Crystal & Symmetry & Functional & Remark & Maximum local magnetic moment [μB] & μ_0M [T] & Magnitude of the spin polarization at the Fermi level [%] & Lowest energy among non-FM spin configurations, referenced to FM [meV per magnetic atom] \\
\hline
orthorhombic barium protactinium rhenium nitride BaPa2Re2N8 & Pmma, No. 51 & r2SCAN+rVV10 & the magnetic order is undecided & 0.14 & 0.00 & 0.00 & -0.1 \\